{"compound": "a Ge vacancy near the interface of HfO2 on Ge(001)", "system": "4.7 Å into the Ge from interface 1, the upper (001) face of Ge against HfO2, at a site bonded to 4 Ge, Fermi level at the VBM of Ge, against Ge", "method": "DFT-HSE06", "remark": "one site in one model; not checked against measurements", "E_form(q = +2) [eV]": 3.56, "E_form(q = +1) [eV]": 3.22, "E_form(q = 0) [eV]": 2.96, "E_form(q = -3) [eV]": 3.97}
{"compound": "Al(CH₃)₂ adsorbed on Al-terminated RuAl(100) precovered with 5.6 Cl per nm²", "system": "1.07 nm² surface supercell", "method": "RPBE//rev-vdW-DF2", "remark": "the same calculation in rev-vdW-DF2 missed its lab check on clean surfaces; the search may have missed a lower arrangement of the layer", "E_form (ref. Al(s), CH₄(g), H₂(g)) [eV]": 0.86, "change in adsorption energy relative to the clean surface (positive = weaker binding) [eV]": -0.59}
{"compound": "interface-adjacent O interstitial in the Al₂O₃/Al₀.₂₅Ga₀.₇₅N(0001) heterostructure", "system": "0.5 Å into the Al0.25Ga0.75N from interface 1, the Ga face, (0001), of Al0.25Ga0.75N against Al2O3, bonded to 1 Al + 3 Ga at charge +2, bonded to 1 Al + 2 Ga at charge -2, Fermi level at the VBM of Al0.25Ga0.75N, against O2 molecules", "method": "HISS", "remark": "one site in one model; not checked against measurements", "E_form(q = 0) [eV]": 0.46}
{"compound": "interstitial O defect in the near-interface region of a SiO₂/4H-SiC(11̄00) stack", "system": "1.8 Å into the 4H-SiC from interface 2, bonded to 1 C + 1 Si at charge +2, bonded to 3 Si at charge -2, Fermi level at the VBM of 4H-SiC, against O2 molecules", "method": "HISS", "remark": "one site in one model; not checked against measurements", "E_form(q = +2) [eV]": -0.95, "E_form(q = +1) [eV]": -1.40, "E_form(q = -2) [eV]": 6.48}
{"compound": "single silicon vacancy near the boundary between SiO₂ and (001) Si₀.₇₅Ge₀.₂₅ epitaxially strained to Si", "system": "3.5 Å into Si₀.₇₅Ge₀.₂₅ from interface 1, site bonded to 1 Ge + 3 Si, EF at the Si₀.₇₅Ge₀.₂₅ VBM, against Si", "method": "HISS", "remark": "one site in one model; the defect moves or rebonds away from this site; not checked against measurements", "E_form(q = +2) [eV]": 4.54}
{"compound": "adsorbed CoCl on the silicon-terminated (111) surface of CoSi₂ already bearing 5.4 CH₃ per square nanometer", "system": "1.12 nm² surface supercell", "method": "rev-vdW-DF2", "remark": "this method missed its lab check on clean surfaces; the surface itself rearranges", "E_form (ref. Co(s), HCl(g), H₂(g)) [eV]": -1.41, "change in adsorption energy relative to the clean surface (positive = weaker binding) [eV]": -0.25}
{"compound": "Ir(CO)3 adsorbed on Ir(100)", "method": "rev-vdW-DF2", "remark": "this method missed its lab check", "ΔEf [Ir(s), CH₄(g), H₂O(g), H₂(g) reference] [eV]": 2.87}
{"compound": "In on Al's site near the interface of amorphous Al2O3 on amorphous InGa3Zn2O8", "system": "0.1 Å into the amorphous InGa3Zn2O8 from interface 1, at a site bonded to 5 O, Fermi level at the VBM of amorphous InGa3Zn2O8, against tetragonal In and fcc Al", "method": "DFT-HSE06", "remark": "one site in one model; a hybrid's energy for a metal is a doubtful reference; not checked against measurements", "E_form(q = 0) [eV]": 4.88}
{"compound": "cyclo[CH₂CHCHCHCHCH] on Cl-covered Ru(0001), θ(Cl) = 5.9 nm⁻²", "system": "1.02 nm² surface supercell", "method": "rev-vdW-DF2", "remark": "this method missed its lab check on clean surfaces", "formation energy ΔEf with respect to gaseous CH₄ and H₂ [eV]": 5.43, "change in adsorption energy relative to the clean surface (positive = weaker binding) [eV]": 1.51}
{"compound": "a Ge vacancy near the interface of Al2O3 on Ge(001)", "system": "7.6 Å into the Ge from interface 1, the upper (001) face of Ge against Al2O3, at a site bonded to 4 Ge, Fermi level at the VBM of Ge, against Ge", "method": "HISS", "remark": "one site in one model; includes a wider rearrangement of the stack; a nearby site is lower; a lower state of another sort isn't counted; not checked against measurements", "E_form(q = -4) [eV]": 5.92}
{"compound": "Ga-site Al near the a-Al₂O₃/a-InGaZnO₄ interface", "system": "2.2 Å into the amorphous InGaZnO4 from interface 1, at a site bonded to 5 O, Fermi level at the VBM of amorphous InGaZnO4, against fcc Al and α-Ga", "method": "DFT-r2SCAN", "remark": "one site in one model; not checked against measurements", "E_form(q = 0) [eV]": -2.89}
{"compound": "F interstitial in amorphous In-Ga-Zn-O (In:Ga:Zn = 3:2:1)", "system": "site where it relaxes to a fluoride ion in the -1 charge state, F coordinated to two Zn (2.06, 2.16 Å) and one In (2.58 Å), Fermi level at the CBM, referenced to ½F₂", "method": "DFT-r2SCAN", "remark": "a learned potential made the glass; not checked against measurements; one site in one model; includes a lasting rearrangement of the glass", "E_form, charge state -1 [eV]": -3.33}